First-principles data

* Sc2MoGa (space group Fm-3m): r²SCAN bulk modulus B0 107 GPa
* KFe3Mo2O11 (space group P321): r2SCAN+U bulk modulus B0 39 GPa
* Zr2Os3Zn (space group P6_3/mmc): r²SCAN bulk modulus B0 227 GPa
* ZrSnS3 (space group Pnma): r2SCAN+rVV10 bulk modulus B0 33 GPa
* Li3Co4Ni3Ga8 (space group Cmmm): PBEsol bulk modulus B0 128 GPa
* KNaHgGe (space group P2_1/m): r2SCAN+rVV10 bulk modulus B0 21 GPa
* LiFe3Pd4Al8 (space group R-3m): r²SCAN bulk modulus B0 135 GPa
* V2FeC2 (space group I4/mmm): r²SCAN bulk modulus B0 235 GPa